Q: What does DFT-r2SCAN give for CaFeNbO6Sr in F-43m?
A: The net magnetic moment μ is 0.19 μB/atom.

Q: What does MACE-MPA-0 (machine-learned potential) give for Ba2O6SbSc in P4/mmm (P4/mmm site ordering, fraction of unlike pairs = 33%)?
A: The total-energy difference E − E(ordered Fm-3m) is 91.14 meV atom⁻¹.

Task: estimate the PBE+rVV10L result for a sheet of BiTeI (remark: doubtful).
Answer: E_vac − E_CBM 4.41 eV

Q: What does DFT-PBE give for O5Ta2 in I4/mmm?
A: The a is 5.295 Å, the c is 9.631 Å, the mass density is 5.436 g/cm^3 and the average nearest-neighbor distance is 1.923 Å.
Experimentally, O5Ta2 (phase not stated) has a density of 8.24 g/cm³.

Q: What does DFT-r2SCAN give for BaB2MnO6 in R-3c?
A: The largest single-site spin moment (m_max) is 2.930 μB.

Q: What does r2SCAN+D3(BJ) give for AlB5N6 in P-62m?
A: The E_form is -1.24 eV per atom.

Q: What does PET-MAD-S 1.6+D3(BJ) (machine-learned potential) give for InN4Sc2Y in Cccm?
A: The V/N is 12.4 Å³ per atom.

Task: estimate the PET-MAD-S 1.6 (machine-learned potential) result for PbBPF10 in P-62m (remark: without LO-TO splitting).
Answer: highest-frequency Γ mode without LO–TO splitting 1085 cm⁻¹

Q: What does rigid-ion Morse (force field) give for ordered BaZr0.5Ti0.5O3 in P4mm (pressure: 6 GPa) (remark: doubtful)?
A: The H − H(Pmm2) is -13.30 meV atom⁻¹.

Task: estimate the SevenNet-0 (machine-learned potential) result for Mg3S2Te in P3m1 (remark: without LO-TO splitting).
Answer: highest-frequency Γ mode without LO–TO splitting 346 cm⁻¹

Task: estimate the GLLB-SC result for hexagonal WO3 in P6/mmm (+1% uniaxial strain along [11-20]) (remark: doubtful).
Answer: direction-averaged hole mass m_h (harmonic mean) 2.181 mₑ

Task: estimate the DFT-r2SCAN result for Pt2Y in Fd-3m.
Answer: ν_H 0.305, polycrystalline longitudinal sound velocity 4.484 km/s, polycrystalline transverse sound velocity 2.377 km/s and Debye temperature (elastic) 298.2 K

Task: estimate the LAK result for dolomite-type B2O6SnSr.
Answer: E_form -2.71 eV per atom

Task: estimate the DFT-PBE result for TmCrSi3 in P63/mmc.
Answer: E_form -0.42 eV per atom

Task: estimate the MACE-MPA-0 (machine-learned potential) result for L12 TiPt3 in Pm-3m.
Answer: E_form -0.86 eV per atom

Task: estimate the DFT-r2SCAN result for AgEu6In in P-6m2.
Answer: V/N 33.2 Å³ per atom

Task: estimate the DFT (LDA) result for Cs2F6InNa in Fm-3m.
Answer: bulk modulus B 54 GPa

Q: What does vdW-DF-cx give for NbO8W3 in Cmmm (uniaxial ε_[001] = +4.5%, ε_⊥ = 0) (remark: doubtful: the cells may differ in a second way, such as a distortion that only some of them made, so their differences needn't come from the stated change)?
A: The mean density of states in a window of roughly ±0.4 eV centred on E_F is 0.414 states/eV per atom.

Task: estimate the rev-vdW-DF2 result for BN in P-6m2.
Answer: a 2.511 Å, c 6.477 Å, mass density 2.331 g/cm^3, average nearest-neighbor distance 1.449 Å, shortest B nearest-neighbour distance 1.449 Å and longest center-to-vertex distance in the B coordination polyhedron 1.449 Å
In the lab, it shows a = 2.504, c = 6.674 Å (α-BN, graphite type). In the lab, BN (c-BN, diamond-like, F-43m) shows a density of 3.43 g/cm³.

Task: estimate the DFT-PBEsol result for Ba2F12GePb in C2/m.
Answer: E_form -2.91 eV per atom

Task: estimate the MACE-MPA-0 (machine-learned potential) result for ordered Si0.5Sn0.5 in Pmma (ε_[010] = -1%, uniaxial).
Answer: min. optical phonon freq. at Γ (imag. as negative) 67.97 cm⁻¹

Q: What does DFT-PBE give for PbSnSTe in R3m (+1.2% biaxial strain in the (11-20) plane)?
A: The V/N is 30.3 Å³ per atom.

Task: estimate the PBE+U result for Rb2NiF5 in Cmcm.
Answer: V/N 18.2 Å³ per atom

Q: What does PET-MAD-S 1.6 (machine-learned potential) give for B1 CSn?
A: The V/N is 13.4 Å³ per atom.

Q: What does DFT-PBEsol give for ordered PdIn1.5Al0.5 in Cmmm?
A: The V/N is 20.3 Å³ per atom.

Task: estimate the PBE+D3(BJ) result for an atomically thin sheet of In6SSe5 (uniaxial Δa/a_0 = -1%, with a the shortest lattice vector) (remark: doubtful).
Answer: E_vac − E_CBM 4.20 eV

Q: What does DFT-PBEsol give for H6Mg2Os in Fm-3m (biaxial ε_∥ = +3%, (111) plane) (remark: without LO-TO splitting)?
A: The highest-frequency Γ mode without LO–TO splitting is 2071 cm⁻¹.

Q: What does PBE+D3(BJ) give for MoSSe in P-6m2 (P-6m2 site ordering, fraction of unlike pairs = 35%)?
A: The E_form is -0.83 eV per atom.

Q: What does WC give for AgAlCoTi in P4mm (remark: doubtful)?
A: The average Fermi velocity is 2.472 10⁵ m/s.

Q: What does DFT-PBE give for In3GaSbAs3 in Pm (remark: doubtful)?
A: The arithmetic mean of the Voigt and Reuss shear moduli is 24.17 GPa, the aggregate Young's modulus Y (VRH) is 61.70 GPa, the ν_H is 0.276, the empirically predicted hardness H_V is 3.650 GPa, the polycrystalline longitudinal sound velocity is 3.838 km/s and the polycrystalline transverse sound velocity is 2.133 km/s.

Task: estimate the PET-OMat-S (machine-learned potential) result for AlCoTi2 in R3m.
Answer: min. optical phonon freq. at Γ (imag. as negative) 85.10 cm⁻¹

Task: estimate the DFT-PBE result for ordered InP0.5As0.25Sb0.25 in Pm (remark: without LO-TO splitting).
Answer: highest-frequency Γ mode without LO–TO splitting 288 cm⁻¹